Calculated properties

1. wet-etch step in which F⁻(aq) cleaves the B-O bond of B(OH)₂-OSi(OH)₃ (model cluster for borosilicate glass), explicit solvation +1 H₂O, etchant 1 mol·L⁻¹, associative alternative to the lowest path located: DLPNO-CCSD(T)/CBS//B3LYP-D4 plus ωB97M-V/SMD solvation (remark: this method missed its lab check; with so few waters the barrier may be far off) maximum Gibbs energy rise from the reactants or any minimum to a later transition state at 25 °C 96.2 kJ/mol